Computed values

Al2O3 film on (0001)-oriented 4H-SiC, Al atom (bonded to 1 O at 1.82 Å, 1 C at 2.04 Å and 2 Al at 2.49 to 2.52 Å; 1.2 Å from the defect's centre; 1.2 Å into the amorphous Al2O3 from the interface at the C face (000-1) of 4H-SiC) at an O vacancy (charge -2; 1.8 Å into the amorphous Al2O3 from the interface at the C face (000-1) of 4H-SiC) in a stack; PBEsol ΔSCF on HSE06 geometries (remark: atoms' shifts narrowly missed their lab check; one small model of the interface; the frozen core made Al's shifts 12% off in test molecules); EB(Al 2p, with defect) − EB(Al 2p, same atom without defect): -3.02 eV; Al 2p core-level shift in the initial-state approximation, with respect to the same atom in the absence of the defect: -2.26 eV; final-state (screening) contribution to the Al 2p binding energy shift relative to the same atom in the defect-free structure: -0.76 eV
rhombohedral lanthanum aluminate, oxygen divacancy (V_O–V_O), charge 0, atom: Al with 4 O at 1.90 to 1.91 Å, 1.9 Å from the defect; PBEsol ΔSCF on r2SCAN geometries (remark: such values missed their lab check, which had only other elements); Al 2p BE shift vs. pristine crystal: -0.88 eV
aluminum arsenide, vacancy–Te defect pair (V_As–Te_As), charge 0, atom: Al with 2 As at 2.48 to 2.49 Å, 1 Al at 2.72 Å and 1 Te at 3.10 Å, 2.0 Å from the defect; r2SCAN ΔSCF (remark: such values missed their lab check, which had only other elements; one k-point can split like atoms by about 0.3 eV); Al 2p BE shift vs. pristine crystal: 0.04 eV; initial-state Al 2p binding-energy shift with respect to the pristine crystal: 0.20 eV; ΔEB(Al 2p) due to final-state effects (vs. the pristine host): -0.16 eV
Al0.25Ga0.75N grown pseudomorphically on GaN(0001), Al atom (bonded to 4 N at 1.85 to 2.13 Å; 2.0 Å from the defect's centre; 3.3 Å into the Al0.25Ga0.75N from the interface at the Ga face (0001) of GaN) at interstitial H (charge +1; 5.3 Å into the Al0.25Ga0.75N from the interface at the Ga face (0001) of GaN) in a stack; PBEsol ΔSCF on HSE06 geometries (remark: atoms' shifts narrowly missed their lab check; one small model of the interface; the alloy is an ordered stand-in; the frozen core made Al's shifts 12% off in test molecules); EB(Al 2p, with defect) − EB(Al 2p, same atom without defect): 0.88 eV; Al 2p core-level shift in the initial-state approximation, with respect to the same atom in the absence of the defect: 0.94 eV; final-state (screening) contribution to the Al 2p binding energy shift relative to the same atom in the defect-free structure: -0.06 eV
a-Al2O3/β-Ga2O3(-201), Al atom (bonded to 2 F at 1.78 to 1.92 Å and 3 O at 1.78 to 1.83 Å; bonded to the added F; 0.6 Å into the amorphous Al2O3 from the interface) at an O vacancy with added 2 F (charge 0; 0.9 Å into the amorphous Al2O3 from the interface) in a stack; PBEsol ΔSCF on HSE06 geometries (remark: atoms' shifts narrowly missed their lab check; one small model of the interface; the glass has partly ordered; the frozen core made Al's shifts 12% off in test molecules); ΔBE(Al 2p) vs. the interior mean of defect-free amorphous Al2O3: 0.46 eV; initial-state Al 2p CLS vs. the mean line of the defect-free a-Al2O3 interior: 0.46 eV; core-hole relaxation contribution to the Al 2p chemical shift vs. the defect-free a-Al2O3 interior average: 0.00 eV
aluminum nitride, S–Ge defect pair (S_N–Ge_Al), charge 0, atom: Al with 3 N at 1.85 to 1.86 Å and 1 S at 2.25 Å, 2.2 Å from the defect; PBEsol ΔSCF on r2SCAN geometries (remark: such values missed their lab check, which had only other elements); Al 2p BE shift vs. pristine crystal: 0.23 eV